Simulation summary

crystal	theory	remark	static dielectric constant
amorphous Si0.91Al0.09O1.702N0.168	r2SCAN meta-GGA	a learned potential made the glass	4.378
amorphous Si76N24 (ρ = 2.386 g/cm³)	r2SCAN meta-GGA	a learned potential made the glass	13.042